Simulation summary

compound & symmetry & theory & formation energy [eV/atom] \\
\hline
monoclinic Sr4Hf2Ti2O11 & Pm & DFT-r2SCAN & -3.38 \\